Si₂GeSn [Pmm2] by DFT (r2SCAN) → average DOS within approximately ±0.4 eV of the Fermi level 0.078 states/eV per atom
Hf₂TiMo₉ [Immm] by DFT (r2SCAN) → mass density 10.72 g cm⁻³, average distance from each atom to its closest neighbor 2.709 angstrom, a-axis lattice constant 4.500 angstrom, unit cell dimension b 9.082 angstrom, lattice parameter c 9.617 angstrom, average distance d_avg from Ti to the 14 nearest atoms 2.939 angstrom
Hf3GeO8 [I-42m], Lu substituting for Hf (8-fold site), 1 in 12 by DFT (r2SCAN) → a-axis lattice constant 4.997 angstrom, lattice parameter c 10.50 angstrom, ⟨d_NN⟩ (dopant site, 8-fold coordination) 2.282 angstrom, relative change in mean atomic volume 1.089 %
spinel Ni₂GeO₄, lithium-on-nickel substitution, 1 in 8 by DFT (PBEsol) → total magnetization of the cell 13 μ_B, highest spin moment of any atom 1.522 μ_B
Ca2Cu3O5 [Cmmm], Ag substituting for Ca, 1 in 8 by r²SCAN+D3(BJ) → energy of substitution 6.6 eV
CdSn₂O₂Br₂ [C2/m] by rVV10 → average volume per atom 23 Å³ per atom
Sc₄NS (010) [C2/m], 6.7 Å film by DFT (PBEsol) → surface energy per unit area 1.6 J/m2
Ca₂Cu₂Ga (100) [Immm], 8.5 Å film by hybrid DFT (HSE06) → calculated E_gap 0.0 eV
TiNiZnIn (110) [F4̄3m], 6.6 Å film by DFT-LDA → calculated E_gap 0.0 eV
SnSi₂Ge₃ [Pmm2], neutral silicon monovacancy (next to 2 Si and 2 Sn), 24-atom cell, from the pure elements by SOGGA11 (remark: doubtful: it includes the strain energy of another functional's geometry) → formation enthalpy 1.6 eV
Ca₂Zn₄Ga₃Si [P4̄m2], aluminum-on-zinc substitution (site 3 of 3), 1 in 12 by DFT-LDA (remark: doubtful: it includes the strain energy of another functional's geometry) → energy of substitution 0.0 eV
TaWSSe₃ [P6̄m2], neutral selenium monovacancy (site 3 of 3), 36-atom cell, from the pure elements by OFR2 (remark: doubtful: it includes the strain energy of another functional's geometry) → formation enthalpy 3.4 eV
FePt₃Ga (001) [C2/c], 4.4 Å film by DFT (PBEsol) → average DOS within approximately ±0.2 eV of the Fermi level 0.665 states/eV per atom, DOS spin polarization near E_F -32.54 %, highest spin moment of any atom 3.229 μ_B
LiSnBr₃ (010) [P2₁/m], 8.6 Å film by optB88-vdW → E_vac − E_VBM 6.5 eV
Ir₃Cu₂ (101̄1) [R3̄m], 9.2 Å film by hybrid DFT (HSE06) → vacuum work function 5.1 eV
Sr₃HfGe₂O₉ [P3̄m1], phosphorus-on-oxygen substitution (next to 1 Ge and 1 Hf), 1 in 27 by hybrid DFT (HSE06) → a-axis lattice constant 5.622 angstrom, lattice parameter c 6.919 angstrom, ⟨d_NN⟩ (dopant site, 2-fold coordination) 2.331 angstrom, relative change in mean atomic volume 5.867 %